Computed values

According to HSE06, FeZn (P4/mmm) has a density of states within about 0.2 eV of the Fermi energy of 0.344 states/eV per atom, a degree of spin polarisation around E_F of -37.38 % and a largest on-site spin moment of 3.117 μB.